Simulation summary

crystal & system & functional & remark & log10 of the rate per vacant site in s⁻¹ for barrier crossing from the gas phase, 1 Torr and 25 °C & log10 of the rate per vacant site in s⁻¹ for barrier crossing from the gas phase, 1 Torr and 250 °C & log10 of the rate per vacant site in s⁻¹ for barrier crossing from the gas phase, 1 Torr and 600 °C & log10 of the rate coefficient in s⁻¹ for crossing the activation barrier from the adsorbed state, 25 °C & log10 of the rate coefficient in s⁻¹ for crossing the activation barrier from the adsorbed state, 250 °C \\
\hline
amorphous SiO2 surface with an F coverage of 4.1 nm⁻² & etch step (*O)SiF3 + Cl2(g) → *OCl + SiClF3(g) (Cl2 breaking the last Si-O back bond; once the site has reacted with 2 HF), at a site where one Si atom starts bonded to F at 1.56, F at 1.57, F at 1.57, O at 1.60 Å, 1.45 nm² cell & transition-state theory on rev-vdW-DF2//r2SCAN+rVV10 & r2SCAN+rVV10 missed its lab check on barriers; a lower path may exist; one patch of a glass that a learned potential made; one site of one small amorphous model; the surface is metastable, as it has a lower form & -43.2 & -23.9 & -13.5 & -36.0 & -15.8 \\